Q: What does r2SCAN meta-GGA give for Ir2SbSnSr (P4/nmm)?
A: The elastic constant (C11) is 157 GPa, the elastic constant (C12) is 91.1 GPa, the elastic constant (C13) is 102 GPa, the elastic constant (C33) is 192 GPa, the elastic constant (C44) is 46.8 GPa and the elastic constant (C66) is 42.8 GPa.

Task: estimate the r2SCAN meta-GGA result for Zr3C2 (C2/m).
Answer: elastic constant (C46) -11.4 GPa